{"compound": "SrMnSiO₅", "space_group": "Cmce", "method": "r2SCAN+U", "mass per unit volume [g/cm3]": 4.74}
{"compound": "CsAu", "space_group": "Fm-3m", "method": "HSE06", "calculated Eg^dir [eV]": 2.50, "calculated electronic band gap Eg with SOC included [eV]": 2.46, "experiment": "CsAu (CsCl type, Pm-3m): optical gap 2.6 eV (298 K)"}
{"compound": "CuHfMoS4", "space_group": "Imma", "method": "r2SCAN", "magnetic moment [μB/atom]": 0.00}
{"compound": "AlTi3O6", "space_group": "Pna21", "method": "r2SCAN", "largest atomic magnetic moment [Bohr magnetons]": 0.62, "μ_0M_s [T]": 0.00, "magnetic energy difference ΔE = E_other − EFM (lowest-energy other order) [meV per magnetic atom]": -39}
{"compound": "KScTe2", "space_group": "R-3m", "system": "(10-14) surface", "method": "r2SCAN+rVV10", "surface formation energy [J/m2]": 0.37}
{"compound": "titanium vanadium iron carbide Ti₃VFe₂C", "space_group": "Fd3̄m", "method": "r2SCAN", "mass per unit volume [g/cm3]": 5.80, "energy relative to competing phases [meV per atom]": 50, "cohesive energy (E_coh) [eV/atom]": 5.49, "N(EF) [per eV per atom]": 0.71}
{"compound": "Cu₂CoSiTe₄", "space_group": "I4̄2m", "method": "r2SCAN", "largest atomic magnetic moment [Bohr magnetons]": 2.21, "μ_0M_s [T]": 0.00, "magnetic energy difference ΔE = E_other − EFM (lowest-energy other order) [meV per magnetic atom]": -51}
{"compound": "scandium chromium nitride Sc₂CrN₃", "space_group": "P3̄m1", "method": "r2SCAN", "atomic volume [Å^3/atom]": 10.4}